Calculated properties

gaseous MoCl4(thf)2, name: tetrachlorobis(tetrahydrofuran)molybdenum
functional: G0W0@ωB97X-D3(BJ)//ωB97X-D3(BJ)
remark: not checked against measurements
BE of occupied level 25 (levels counted from the highest, degeneracies grouped): 15.2 eV
BE of occupied level 26 (levels counted from the highest, degeneracies grouped): 15.8 eV
BE of occupied level 27 (levels counted from the highest, degeneracies grouped): 15.9 eV
BE of occupied level 28 (levels counted from the highest, degeneracies grouped): 17.9 eV
BE of occupied level 29 (levels counted from the highest, degeneracies grouped): 17.9 eV
BE of occupied level 30 (levels counted from the highest, degeneracies grouped): 18.3 eV

gaseous MoO2(acac), name: (acetylacetonato)dioxomolybdenum
functional: G0W0@ωB97X-D3(BJ)//ωB97X-D3(BJ)
remark: not checked against measurements
BE of occupied level 25 (levels counted from the highest, degeneracies grouped): 23.6 eV
BE of occupied level 26 (levels counted from the highest, degeneracies grouped): 24.9 eV
BE of occupied level 27 (levels counted from the highest, degeneracies grouped): 25.7 eV
BE of occupied level 28 (levels counted from the highest, degeneracies grouped): 26.8 eV
BE of occupied level 29 (levels counted from the highest, degeneracies grouped): 27.4 eV
BE of occupied level 30 (levels counted from the highest, degeneracies grouped): 32.6 eV

gaseous SiF2(OiPr), name: difluoro(isopropoxo)silicon
functional: G0W0@ωB97X-D3(BJ)//ωB97X-D3(BJ)
remark: not checked against measurements
BE of occupied level 25 (levels counted from the highest, degeneracies grouped): 37.8 eV

gaseous W(CO)4(NMe3), name: tetracarbonyl(trimethylamine)tungsten
functional: G0W0@ωB97X-D3(BJ)//ωB97X-D3(BJ)
remark: not checked against measurements
BE of occupied level 25 (levels counted from the highest, degeneracies grouped): 32.8 eV
BE of occupied level 26 (levels counted from the highest, degeneracies grouped): 33.7 eV

gaseous Ir(C5Me5)(cod), name: (1,5-cyclooctadiene)(pentamethylcyclopentadienyl)iridium
functional: G0W0@ωB97X-D3(BJ)//ωB97X-D3(BJ)
remark: not checked against measurements
BE of occupied level 25 (levels counted from the highest, degeneracies grouped): 18.8 eV
BE of occupied level 26 (levels counted from the highest, degeneracies grouped): 20.1 eV
BE of occupied level 27 (levels counted from the highest, degeneracies grouped): 20.7 eV
BE of occupied level 28 (levels counted from the highest, degeneracies grouped): 21.4 eV
BE of occupied level 29 (levels counted from the highest, degeneracies grouped): 22.8 eV
BE of occupied level 30 (levels counted from the highest, degeneracies grouped): 23.2 eV

gaseous Co(EtCp)2, name: bis(ethylcyclopentadienyl)cobalt
functional: G0W0@ωB97X-D3(BJ)//ωB97X-D3(BJ)
remark: not checked against measurements
BE of occupied level 25 (levels counted from the highest, degeneracies grouped): 15.7 eV
BE of occupied level 26 (levels counted from the highest, degeneracies grouped): 16.6 eV
BE of occupied level 27 (levels counted from the highest, degeneracies grouped): 17.4 eV
BE of occupied level 28 (levels counted from the highest, degeneracies grouped): 17.8 eV
BE of occupied level 29 (levels counted from the highest, degeneracies grouped): 20.2 eV
BE of occupied level 30 (levels counted from the highest, degeneracies grouped): 22.2 eV